{"formula": "gaseous CuCp(thf)", "case": "name: (cyclopentadienyl)(tetrahydrofuran)copper", "xc": "ωB97X-D3(BJ)", "shortest Cu–C bond length (central atom to ligand) [Å]": 2.050, "longest Cu–C distance from the central atom to a ligand [Å]": 2.554, "r(Cu-O) [Å]": 1.982, "Cg–Cu–O angle (Cg = Cp ring centroid) [degrees]": 146}